We ran HSE06 on C14H11F2N3S (P-1, triclinic) and found that its computed least direct gap is 4.32 eV and its computed band gap with spin-orbit coupling is 4.28 eV.